Calculated properties

β-Si3N4 (0001) surface without adsorbates, intact adsorbed SiH2(NHtBu)2, adsorbed at an areal density of 0.67/nm² by r²SCAN on r²SCAN+rVV10 geometries (remark: the surface is metastable, as it has a lower form; partly dissociated, with a bond stretched by over 18%; at best metastable, as a reacted form is lower) -> shift of the vacuum level by the adsorbate (relative to the adsorbate-free surface) -1.06 eV
SiO2(101) (α-cristobalite, single SiOH: 4.9 nm⁻²), adsorbed product of the step O-GaMe2* + NH3 → O-GaMe(NH2)* + CH4 (earlier: GaMe3 binds at O-H and loses Me as CH4), adsorbed at an areal density of 0.61/nm² by r²SCAN on r²SCAN+rVV10 geometries (remark: the product may have lower forms) -> shift of the vacuum level by the adsorbate (relative to the adsorbate-free surface) -0.39 eV
hydroxylated β-Ga2O3(010) at a terminal OH coverage of 5.8 nm⁻² and a bridging OH coverage of 5.8 nm⁻², adsorbed product of the step O-H* + MgCp2 → O-Mg(C5H5)* + CpH, adsorbed at an areal density of 0.73/nm² by r²SCAN on r²SCAN+rVV10 geometries (remark: the product may have lower forms) -> shift of the vacuum level by the adsorbate (relative to the adsorbate-free surface) 0.26 eV
bare (110) face of InP, intact adsorbed MoO2Cl2, adsorbed at an areal density of 0.68/nm² by r²SCAN on r²SCAN+rVV10 geometries -> shift of the vacuum level by the adsorbate (relative to the adsorbate-free surface) 0.44 eV
hydroxylated rutile SnO2(110) with surface densities of 4.7 terminal and 4.7 bridging OH per nm², adsorbed product of the step O-H* + TiCl4 → O-TiCl3* + HCl, adsorbed at an areal density of 0.78/nm² by r²SCAN on r²SCAN+rVV10 geometries (remark: the product may have lower forms) -> shift of the vacuum level by the adsorbate (relative to the adsorbate-free surface) 0.94 eV
hydroxylated monoclinic ZrO2(-111) surface (4.5 bridging OH/nm²), reacted Hf(NEt2)4 (turned into C16H41HfN4 (with H from the slab, on O)), adsorbed at an areal density of 0.56/nm² by r²SCAN on r²SCAN+rVV10 geometries (remark: other products may be lower) -> shift of the vacuum level by the adsorbate (relative to the adsorbate-free surface) -0.23 eV
bare GaN(10-10), intact adsorbed NH3, coverage 1.01 per nm² by r²SCAN on r²SCAN+rVV10 geometries -> shift of the vacuum level by the adsorbate (relative to the adsorbate-free surface) -0.92 eV
Si0.5Ge0.5(100)-(2×1), with one H on each dimer atom, adsorbed product of the step Si-H* + Ti(NMe2)4 → Si-Ti(NMe2)3* + HNMe2, coverage 0.82 per nm² by r²SCAN on r²SCAN+rVV10 geometries (remark: one random arrangement of the alloy; the product may have lower forms) -> shift of the vacuum level by the adsorbate (relative to the adsorbate-free surface) -0.96 eV
fluorinated monoclinic HfO2(-111) surface (18.3 F/nm²), intact adsorbed AlMe3, adsorbed at an areal density of 0.76/nm² by r²SCAN on r²SCAN+rVV10 geometries (remark: the surface is metastable, as it has a lower form; partly dissociated, with a bond stretched by over 18%; at best metastable, as a reacted form is lower; a bond of the surface opens) -> shift of the vacuum level by the adsorbate (relative to the adsorbate-free surface) -0.55 eV
monolayer-H-terminated diamond(111) (one H per top C), adsorbed product of the step C-H* + ZnEt2 → C-ZnEt* + C2H6, adsorbed at an areal density of 1.14/nm² by r²SCAN on r²SCAN+rVV10 geometries (remark: the product may have lower forms) -> shift of the vacuum level by the adsorbate (relative to the adsorbate-free surface) 0.27 eV
bare (110) face of In0.5Ga0.5As, reacted SF6 (split into F3S (with no bond to the surface), F (on In), F (on As) and F (on Ga)), adsorbed at an areal density of 0.69/nm² by r²SCAN on r²SCAN+rVV10 geometries (remark: the alloy is an ordered stand-in; other products may be lower) -> shift of the vacuum level by the adsorbate (relative to the adsorbate-free surface) -0.01 eV
H-covered Ge(100)-p(2×1) with all dimers doubly occupied (one H per dimer Ge), adsorbed product of the step Ge-H* + Ti(NMe2)4 → Ge-Ti(NMe2)3* + HNMe2, adsorbed at an areal density of 0.78/nm² by r²SCAN on r²SCAN+rVV10 geometries (remark: the product may have lower forms) -> shift of the vacuum level by the adsorbate (relative to the adsorbate-free surface) -0.95 eV
OH/H-terminated Si(100)-(2×1) (one of each per dimer, all OH on the same side of the dimer row), reacted HCHO (inserted into a surface Si-Si bond), adsorbed at an areal density of 0.85/nm² by r²SCAN on r²SCAN+rVV10 geometries (remark: the surface is metastable, as it has a lower form; other products may be lower) -> shift of the vacuum level by the adsorbate (relative to the adsorbate-free surface) -0.11 eV
surface-hydroxylated anatase TiO2(001) (4.7 OH_t/nm²), adsorbed product of the step OH* + N2H4 → NHNH2* + H2O, adsorbed at an areal density of 0.78/nm² by r²SCAN on r²SCAN+rVV10 geometries (remark: the real surface's full reconstruction is left out; the product may have lower forms) -> shift of the vacuum level by the adsorbate (relative to the adsorbate-free surface) -0.59 eV
bare (110) face of GaAs, adsorbed product of the step NH3 → NH2* + H* (NH3 dissociates at a bond to H), adsorbed at an areal density of 0.74/nm² by r²SCAN on r²SCAN+rVV10 geometries (remark: the product may have lower forms) -> shift of the vacuum level by the adsorbate (relative to the adsorbate-free surface) 0.04 eV
bare (10-10) face of AlN, adsorbed Pt(MeCp)Me3 (with a ligand detached from its metal), adsorbed at an areal density of 1.08/nm² by r²SCAN on r²SCAN+rVV10 geometries (remark: partly dissociated, with a bond stretched by over 18%) -> shift of the vacuum level by the adsorbate (relative to the adsorbate-free surface) -0.65 eV
clean wurtzite ZnO(10-10), intact adsorbed MeOH, adsorbed at an areal density of 0.75/nm² by r²SCAN on r²SCAN+rVV10 geometries -> shift of the vacuum level by the adsorbate (relative to the adsorbate-free surface) -0.32 eV
non-crystalline Al2O3 carrying 7.2 fluorine atoms per nm² of surface, reacted F2 (split into 2 × F (on Al)), adsorbed at an areal density of 0.90/nm² by r²SCAN on r²SCAN+rVV10 geometries (remark: one small patch, and a learned potential made the glass; the surface is metastable, as it has a lower form; other products may be lower) -> shift of the vacuum level by the adsorbate (relative to the adsorbate-free surface) 0.08 eV